Computed values

Compound  Symmetry  Case  Method  Remark  Result
SiGe (F-43m) with P on 1.56% of the Si sites (3.7×10²⁰ cm⁻³)  -  ordered alloy, periodic array of neutral dopants, at the undoped r2SCAN lattice, no spin-orbit coupling  HSE06 on r²SCAN geometries  not checked against measurements  band velocity relative to the undoped band's (corrected for the array's band folding, at the Fermi surface) 0.97; spectral weight kept by the unfolded band (at the Fermi surface) 85 %; share of the band on P (at the Fermi surface) 5.4 %; share of the band on the replaced atom before doping (at the Fermi surface) 0.7 %
interstitial Ru in amorphous GeSe2  -  charge q = 0, average of all cells  PBEsol on r²SCAN geometries  not checked against measurements; a learned potential made the glass; a saddle is unconfirmed; the guest binds to a flaw of the glass in some cells; a lower path may be missing  barrier to migrate 10 Å from its lowest site 2.84 eV
Ti2AlN  P63/mmc  Co on Ti's site  RPBE on r²SCAN geometries  not checked against measurements  solution energy (against bulk Co and bulk Ti) 2.47 eV
AlSb  F-43m  interstitial Cu  r²SCAN+rVV10  a lower state may be missing; the guest may have taken a host atom's site  unpaired electrons (charge -1) 0.0
Si  Fd-3m  Mg on Si's site at the 30° Shockley partial, Burgers vector 1/6⟨112⟩, line along ⟨110⟩, glide plane (111), core structure: glide set, with its core atoms paired along the line, one defect per 15.4 Å of line  HSE06 on r²SCAN geometries  not checked against measurements  transition level above the bulk valence band (-1/-2, in the bulk) 0.81 eV
Si replacing Rh at the coincidence interface of RhAl(110) with O-terminated α-quartz SiO2(0001)  -  substitution at the most compressed Rh site, coverage one solute per 1.25 nm², 10 and 6 surface cells matched, relative rotation 0°, SiO2 strained 0.9% and -1.1%  DFT (r2SCAN)  not checked against measurements; an idealized interface, with no sites tried inside the SiO2; the partner has distorted  segregation energy from a substitutional site in bulk RhAl (negative if bound) -1.18 eV
amorphous mixed oxide of indium, gallium and zinc in the atomic proportions 1:2:1  -  In atom (neighbours O at 2.05, 2.24, 2.26, 2.29 and 2.57 Å; nearest metal Ga at 2.90 Å; 1.96 Å from the defect) with the most spin in its sphere at an O vacancy (charge +1; the missing O was bonded to 3 In; nearest metals In at 2.0 Å, In at 2.2 Å, In at 2.8 Å, Ga at 3.3 Å and Ga at 3.9 Å)  DFT (r2SCAN)  not checked against measurements; a learned potential made the glass; this method's Ga and In couplings were 30 to 70% too small in two measured radicals; the isotropic part lacks core polarization; this form is never the stable one in HSE06  isotropic ¹¹⁵In hyperfine coupling 2895 MHz; principal ¹¹⁵In hyperfine value (smallest in size) 2831 MHz; principal ¹¹⁵In hyperfine value (middle in size) 2837 MHz; principal ¹¹⁵In hyperfine value (largest in size) 3018 MHz
aqueous cleavage of the Si-N bond of Si(NH2)3-NH2 (a cluster model of silicon nitride) by water (helped by acetic acid)  -  microsolvated by 3 extra waters, 1 mol/L etchant, associative route  ωB97M-V/C-PCM//B3LYP-D4  this method missed its lab check  Gibbs energy of the reactant complex relative to the separated reactants (25 °C) 21.7 kJ/mol; Gibbs energy of the first transition state relative to the separated reactants (Si-O forms, 25 °C) 36.6 kJ/mol; Gibbs energy of the first intermediate relative to the separated reactants (adduct, 25 °C) 12.8 kJ/mol; Gibbs energy of the second intermediate relative to the separated reactants (adduct, 25 °C) 1.2 kJ/mol; Gibbs energy of the third intermediate relative to the separated reactants (adduct, 25 °C) -4.2 kJ/mol; Gibbs energy of the third transition state relative to the separated reactants (H transfer, 25 °C) 5.1 kJ/mol
ZnO (space group P6_3mc) doped with 5.9×10²⁰ cm⁻³ of Si replacing 1.39% of the Zn atoms  -  periodically doped with neutral impurities, r2SCAN cell parameters from before doping, excluding SOC  TASK on r²SCAN geometries  the same calculation in HSE06 missed its lab check  optical effective mass along c (undoped host with as many electrons in rigid bands) 0.447 m_e; optical effective mass perpendicular to c (undoped host with as many electrons in rigid bands) 0.467 m_e
gas-phase dissociation AlH(SiMe3) → Al(SiMe3) + H  -  -  PBE0-D3(BJ)//ωB97X-D3(BJ)  not checked against measurements  bond dissociation energy at 0 K 2.36 eV
amorphous Ta2O5 with 4.7 OH/nm²  -  reaction [C5H7O2]* + Hf(NMe2)4 → NMe2* + [C5H7O2]Hf(NMe2)3* (Hf(NMe2)4 = tetrakis(dimethylamido)hafnium) at a full inhibitor layer of acetylacetone (enol) (bound by Hacac + OH* → C5H7O2* + H2O; 3.1 per nm²), less one molecule per cell,, 1.27 nm² supercell  rev-vdW-DF2//r²SCAN+rVV10  not checked against measurements; from a constrained structure, not a true saddle; one patch of a glass that a learned potential made; the slab has a lower form  transition-state energy (relative to the separated reactants) -0.63 eV
anatase TiO2 with 1 Al for Ti and 1 Cl for O in 16 formula units  -  lowest arrangement found, stress-free, space group P1, the ideal anatase cell's axes a ≤ b  r²SCAN+rVV10  this method missed its lab check; the cell is polar, so this may be a frozen ferroelectric's response  soft-mode frequency along a 274 cm-1; soft-mode frequency along b 46 cm-1; soft-mode frequency along c 46 cm-1; soft-mode share of the ionic permittivity along a 0.23; soft-mode share of the ionic permittivity along b 0.23; soft-mode share of the ionic permittivity along c 0.15
cubic rocksalt (B1) ZnO with 25% magnesium substitution on the cation sublattice  -  zero pressure, one Zn36Mg12O48 SQS  r²SCAN+rVV10  -  mean Bader charge of Zn 1.33 e; mean Bader charge of Mg 1.75 e; mean Bader charge of O -1.43 e
asymmetric Σ3 (55-1)/(117) tilt boundary about [1-10] in face-centred cubic iridium  -  -  DFT (PBEsol)  not checked against measurements  work of separation 5.35 J/m²
isolated neutral Nb–Te atom pair  -  lowest electronic state found, relative to the separated-atom limit  scalar-relativistic LDA  not checked against measurements  interaction energy (0.8 Å apart) 606.5 eV; interaction energy (0.9 Å apart) 380.2 eV; interaction energy (1 Å apart) 248.3 eV; interaction energy (1.1 Å apart) 165.4 eV; interaction energy (1.2 Å apart) 110.7 eV; interaction energy (1.3 Å apart) 74.24 eV
bare Mo(110)  -  reaction Mo(CO)6 → Mo(CO)5* + CO* at a full inhibitor layer of 2,2,6,6-tetramethyl-3,5-heptanedione (enol) (bound by Hthd → C11H19O2* + ½ H2; 1.3 per nm²), less one molecule per cell,, 1.54 nm² cell  optB88-vdW//r²SCAN+rVV10  not checked against measurements  reaction energy (from the separated reactants to the adsorbed products) -4.99 eV